Calculated properties

| Crystal | Symmetry | Case | Functional | Result |
|---|---|---|---|---|
| Ge5Si2 | R3m | under 1.5 GPa | r²SCAN | V/N 22 Å³/atom |
| BeZnSeTe | Pmm2 | (010)-plane biaxial strain: -2% | r²SCAN | a-axis lattice constant 3.898 angstrom; b lattice parameter 4.057 angstrom; unit-cell parameter c 5.572 angstrom; density ρ 5.295 g/cm³; average nearest-neighbor distance 2.361 angstrom; minimum distance from Te to its nearest neighbors 2.434 angstrom |